Calculated properties

low-density a-InGaZnO4 (ρ = 5.53 g/cm³), Zn atom (bonded to 4 O at 1.96 to 2.10 Å), defect-free quenched configuration #2
functional: HSE06 on r2SCAN geometries
remark: such values missed their lab check; a learned potential made the glass
⁶⁷Zn NMR quadrupolar coupling parameter C_Q: -21.9 MHz

Si (Fd-3m), Ge on Si's site at the 30° Shockley partial, Burgers vector 1/6⟨112⟩, line along ⟨110⟩, glide plane (111), core structure: glide set, with its core atoms paired along the line, one defect per 15.4 Å of line
functional: dielectric-dependent r2SCAN hybrid on r2SCAN geometries
remark: the same calculation in r2SCAN missed its lab check
defect–dislocation binding energy for q = 0, positive for attraction: 0.06 eV

one Al atom on free-standing monolayer 1T-SnS2 with two S vacancies, one in each face and as close as they can be, at its deepest site
functional: r2SCAN+rVV10
normal distance to the central plane of the 2D layer: 0.66 angstrom
net Bader charge of Al: 2.05 e
shortest Al–S interatomic distance: 2.26 angstrom
shortest Al–Sn interatomic distance: 2.79 angstrom

porous OSG (SiCOH) with CH3/Si = 2/3 (Si27C18O45H54 cell), one HCl molecule, single-cell bottleneck, center-to-nearest-atom distance 2.37 Å in the pristine glass, closest gas–glass approach 2.27 Å between H and H
functional: r2SCAN+rVV10
remark: not checked against measurements; the glass is a bond-switching model; a lower path may be missing
activation energy of permeability (peak of the lowest-barrier path across the glass, gas-phase reference): -0.25 eV
diffusion barrier (highest point on the lowest-barrier path through the glass, relative to the lowest-energy site): 0.18 eV
zero-point energy correction to the permeation barrier: 0.02 eV

a-Si3N4 surface bearing 4.3 NH2 groups and 4.3 NH groups per nm², bis(ethylcyclopentadienyl)ruthenium adsorbed, 1.16 nm² periodic slab, gas held at 10 Pa
functional: transition-state theory on optB88-vdW//r2SCAN+rVV10
remark: not checked against measurements; crowded by its periodic images; one patch of a glass that a learned potential made; the slab has a lower form
lg θ_eq for molecular adsorption at 250 °C, with no reactions considered: -4.1

bare RuAl(110) surface, surface Ru atom (bonded to 6 Al and 4 Ru, and to W and Cl of the adsorbate; 0.2 Å above the adsorbate-free surface's top heavy atom; one of 2 alike) beside reacted WCl5 (split into Cl3W (on Al and Ru) and 2 × Cl (on Al and Ru)), adsorbate coverage of 1.00 per nm²
functional: RPBE ΔSCF on r2SCAN+rVV10 geometries
remark: its lab check passed, but had no case like this; its calibration, in a metal, may not carry over; other products may be lower
Ru 3d5/2 binding energy (referenced to the Fermi level, calibrated to one measured line): 279.48 eV

polar Pca2₁ ZrO2 containing Mg on 3.12% of cation sites together with compensating O-site vacancies on 1.56% of O sites, (001) thin film, in-plane biaxial strain +2%, one Zr31MgO63 quasirandom supercell, homogeneous ferroelectric switching along the Pbcm path in which O²⁻ penetrates the cation planes
functional: r2SCAN+rVV10
remark: not checked against measurements
polarization reversal barrier: 134.4 meV per formula unit
total energy change on polarization reversal with the dopant configuration frozen: 0.0 meV per formula unit
half of the polarisation reversal 2P_s along the c-axis: 69.0 μC/cm2

TiN(001)/monoclinic HfO2(010)/TiN(001) capacitor with excess oxygen (3.7 atoms/nm²), O atom (bonded to 4 Hf at 2.05 to 2.22 Å; 2.6 Å from the defect's centre; 4.5 Å into the monoclinic HfO2(010) from the electrode's outer plane) at interstitial O (2.0 Å into the monoclinic HfO2(010) from the electrode's outer plane) in a stack
functional: PBEsol ΔSCF on r2SCAN geometries
remark: atoms' shifts narrowly missed their lab check; one small model of the interface; includes a wider rearrangement of the stack
O 1s BE shift vs. the same atom without the defect: 0.31 eV
initial-state component of the O 1s CLS vs. the same atom in the defect-free cell: 0.22 eV
final-state contribution to the O 1s core-level shift relative to the same atom without the defect: 0.09 eV

single interstitial Ag atom in a-TaN, seeded in the largest open-volume sites and relaxed, site-averaged
functional: r2SCAN meta-GGA
remark: a learned potential made the glass
Q_B(Ag) at the TS of the lowest-E_a hop: -0.21 e
QTAIM atomic volume of Ag at the saddle point of the hop with the smallest migration barrier: 18.0 Å3
local magnetic moment of Ag at the transition state of the lowest-barrier jump: 0.0 μ_B
distance from Ag to its nearest atom at the easiest hop's saddle: 2.13 angstrom

interstitial molecular O2 in amorphous In-Ga-Zn-O with In:Ga:Zn of 1:3:2, site: beside a void, form at q = 0: triplet O2, metal bonds: none on either O
functional: DD-PBE0
remark: a learned potential made the glass; not checked against measurements, and a related check on crystals missed; one site in one model
(0/-2) charge transition level below the CBM: 1.26 eV
(0/-1) charge transition level below the CBM: 1.75 eV
(-1/-2) charge transition level below the CBM: 0.77 eV

P4mm BaTiO3(001) slab between two SrO-terminated SrRuO3(001) electrodes held at the same potential, 17 cation planes thick, ending in TiO2, cubic perovskite SrRuO3 strained to fit the film, abrupt single-domain model, planes counted from the interface that the polarization points away from
functional: r2SCAN+rVV10
remark: not checked against measurements
layer-resolved density of states at E_F for cation layer 13: 0.00026 per eV per cation
layer-resolved density of states at E_F for cation layer 14: 2.9e-05 per eV per cation
layer-resolved density of states at E_F for cation layer 15: 0.0038 per eV per cation
layer-resolved density of states at E_F for cation layer 16: 0.0012 per eV per cation
layer-resolved density of states at E_F for cation layer 17: 0.063 per eV per cation

gas-phase reaction AsH2(SMe) → AsH2 + SMe
functional: PBE0-D3(BJ)
reactant As-S distance to the leaving group: 2.226 angstrom
summed Wiberg-Mayer bond order to the departing ligand: 1.01
relaxed force constant of the bond that breaks: 205 N/m
net Bader charge on the leaving group in the reactant: -0.29 e
vertical electronic dissociation energy (unrelaxed fragments): 256 kJ/mol